Calculated properties

formula  space group  method  remark  result
FeBa₃Sb₂O₉  C2/m  r2SCAN+U  -  nearest neighbours (Sb–O) 1.94 Å; nearest neighbours (Fe–O) 2.06 Å; nearest neighbours (Ba–O) 2.86 Å
Zn₄Ir₂Ca  I4/mmm  r2SCAN  -  mean Bader basin volume (Ca) 12.5 Å³; mean Bader basin volume (Ir) 21.2 Å³; mean Bader basin volume (Zn) 13.6 Å³
RuCoBi₂O₈  Cmmm  r2SCAN+U  -  shear modulus 75.9 GPa; Young's modulus 196 GPa; Poisson ratio 0.29; density 7.94 g/cm³; hydrostatic bulk modulus 155 GPa; universal anisotropy index 1.5
Ca2AuAs  Amm2  r2SCAN+rVV10  metallic, and in good metals electrons carry most of the heat  bulk over shear modulus 2.04; longitudinal sound speed 3.98 km/s; transverse sound speed 2.16 km/s; mean sound speed 2.41 km/s; Debye temperature 248 K; minimum lattice thermal conductivity 0.55 W/(m K)
YMgPtZn  F-43m  r2SCAN  -  absorption of a small sphere in water (400 to 700 nm) 29 μm²/μm³; absorption of a small sphere in water (700 to 1350 nm) 3.9 μm²/μm³
CoLaGe₃  I4mm  r2SCAN  -  absorption of a small sphere in water (400 to 700 nm) 12 μm²/μm³; absorption of a small sphere in water (700 to 1350 nm) 3.7 μm²/μm³
HfVRh4Zn2  P4/mmm  r2SCAN  -  interband ε2 (0.5 eV) 55; interband ε2 (0.75 eV) 40; interband ε2 (1 eV) 32; interband ε2 (1.25 eV) 31; interband ε2 (1.5 eV) 28; interband ε2 (2 eV) 19
ZnPtRuTi  F4̄3m  r2SCAN  -  elastic constant (C11) 329 GPa; elastic constant (C12) 168 GPa; elastic constant (C44) 119 GPa
ordered Zr₀.₇₅Ti₀.₂₅N  Pm3̄m  r2SCAN  -  net magnetic moment 0.00 μB/atom
RhTbSr₃O₆  R3̄c  r2SCAN shifted to the HSE06 gap  4f levels left out  onset of direct absorption at 1 per μm 4.17 eV; calculated onset above band gap 0.14 eV; onset of direct absorption at 10 per μm 4.39 eV; direct absorption at 589 nm 0.00 per μm; efficiency of an ideal solar cell 0.5 μm thick by direct absorption 0.0 %
Pd₃IrNi₄  I4/mmm  r2SCAN  -  permittivity at 633 nm (ε1) -18; permittivity at 633 nm (ε2) 22
ordered Pd₃In₀.₅Al₀.₅  P4/mmm  r2SCAN  -  bulk modulus 170 GPa